CH3CHC(O)CHCHCHCH* + O* -> CH2CHC(O)CHCHCHCH* + OH* on Ni (111)
functional: harmonic transition-state theory on rev-vdW-DF2
remark: this method missed its lab check on barriers; close to its periodic image, so may depend on the cell's size
log10 of the forward reaction rate per site in s⁻¹ at unit coverages and 200 °C: 1.9
log10 of the forward reaction rate per site in s⁻¹ at unit coverages and 300 °C: 3.8
log10 of the forward reaction rate per site in s⁻¹ at unit coverages and 400 °C: 5.2
log10 of the reverse rate coefficient in s⁻¹ per surface site at 300 °C, for unit coverages of the reacting species: 3.3

the reaction Ta(NH)Br3* → Ta(HBr)NBr2* on N-terminated ε-TaN(10-11)
functional: harmonic transition-state theory on r²SCAN+rVV10//rev-vdW-DF2
remark: the same calculation in rev-vdW-DF2 missed its lab check on barriers; only an estimate, as no saddle converged
decadic logarithm of the forward rate coefficient in s⁻¹ at 200 °C: -9.6
decadic logarithm of the forward rate coefficient in s⁻¹ at 300 °C: -5.6
decadic logarithm of the forward rate coefficient in s⁻¹ at 400 °C: -2.8
log₁₀ of the backward rate constant k_b (s⁻¹) at 300 °C: 8.0

elementary step CH3CHC(O)CHCHCHCH* + * → CH3CHC(O)CHCHCHC* + H* on Rh(111)
functional: harmonic transition-state theory on optB88-vdW//rev-vdW-DF2
remark: the same calculation in rev-vdW-DF2 missed its lab check on barriers
decadic logarithm of the forward rate coefficient in s⁻¹ at 200 °C: 9.5
decadic logarithm of the forward rate coefficient in s⁻¹ at 300 °C: 10.2
decadic logarithm of the forward rate coefficient in s⁻¹ at 400 °C: 10.7
log10 of the reverse rate coefficient in s⁻¹ per surface site at 300 °C, for unit coverages of the reacting species: 8.7

CH2CO* → CH2* + CO* on Ru(10-11)
functional: harmonic transition-state theory on optB88-vdW//rev-vdW-DF2
remark: the same calculation in rev-vdW-DF2 missed its lab check on barriers; the saddle is mainly another motion than the bond's breaking
decadic logarithm of the forward rate coefficient in s⁻¹ at 200 °C: 4.5
decadic logarithm of the forward rate coefficient in s⁻¹ at 300 °C: 6.1
decadic logarithm of the forward rate coefficient in s⁻¹ at 400 °C: 7.3
log10 of the reverse rate coefficient in s⁻¹ per surface site at 300 °C, for unit coverages of the reacting species: 0.2
log10 of the fraction of gas-phase collisions with the surface that lead to reaction at 300 °C: 0.0

elementary step *SiH3N(CH3)2 → *SiH2N(CH3)2 + *H on the Si/Ti-terminated (131) facet of TiSi2 (C54 structure, a < b < c)
functional: harmonic transition-state theory on RPBE//rev-vdW-DF2
decadic logarithm of the forward rate coefficient in s⁻¹ at 200 °C: 13.0
decadic logarithm of the forward rate coefficient in s⁻¹ at 300 °C: 13.1
decadic logarithm of the forward rate coefficient in s⁻¹ at 400 °C: 13.1
log10 of the reverse rate coefficient in s⁻¹ per surface site at 300 °C, for unit coverages of the reacting species: 7.3
log10 of the fraction of gas-phase collisions with the surface that lead to reaction at 300 °C: -0.3

Al(C2H5)3* + TiBr4* ⟶ Al(C2H5)3Br* + TiBr3* step at the Al-terminated γ-TiAl (110) slab
functional: harmonic transition-state theory on optB88-vdW//rev-vdW-DF2
remark: the same calculation in rev-vdW-DF2 missed its lab check on barriers; the saddle is only one stage's, and another may be higher; DFT didn't follow the whole path
log10 of the forward reaction rate per site in s⁻¹ at unit coverages and 200 °C: 9.2
log10 of the forward reaction rate per site in s⁻¹ at unit coverages and 300 °C: 10.1
log10 of the forward reaction rate per site in s⁻¹ at unit coverages and 400 °C: 10.7
log10 of the reverse rate coefficient in s⁻¹ per surface site at 300 °C, for unit coverages of the reacting species: 10.4

surface reaction Mo(NH2)(ads) → Mo(NH)(ads) + H(ads) on the Mo/N-terminated (001) plane of β-Mo2N
functional: harmonic transition-state theory on rev-vdW-DF2
remark: this method missed its lab check on barriers
decadic logarithm of the forward rate coefficient in s⁻¹ at 200 °C: 1.9
decadic logarithm of the forward rate coefficient in s⁻¹ at 300 °C: 4.0
decadic logarithm of the forward rate coefficient in s⁻¹ at 400 °C: 5.4

elementary step CH2NH* + * → CHNH* + H* on Cu(111)
functional: harmonic transition-state theory on rev-vdW-DF2
remark: this method missed its lab check on barriers
decadic logarithm of the forward rate coefficient in s⁻¹ at 200 °C: 1.6
decadic logarithm of the forward rate coefficient in s⁻¹ at 300 °C: 3.4
decadic logarithm of the forward rate coefficient in s⁻¹ at 400 °C: 4.7
log10 of the reverse rate coefficient in s⁻¹ per surface site at 300 °C, for unit coverages of the reacting species: 7.3
log10 of the fraction of gas-phase collisions with the surface that lead to reaction at 300 °C: -6.5